compound & space group & functional & result \\
\hline
Cu5Ag3 & P4/mmm & r²SCAN & electrons per atom (filled shells, Cu 3d) 9.8; band centre from the Fermi level (filled shells, Cu 3d) -2.89 eV; electrons per atom (filled shells, Ag 4d) 9.9; band centre from the Fermi level (filled shells, Ag 4d) -4.94 eV \\
Sr$_{3}$SnGe$_{3}$ & Cmcm & r²SCAN & electrons per atom (filled shells, Sn 5s) 1.6; band centre from the Fermi level (filled shells, Sn 5s) -7.15 eV; electrons per atom (filled shells, Sn 5p) 3.0; band centre from the Fermi level (filled shells, Sn 5p) -2.47 eV; electrons per atom (filled shells, Ge 4s) 1.6; band centre from the Fermi level (filled shells, Ge 4s) -8.26 eV \\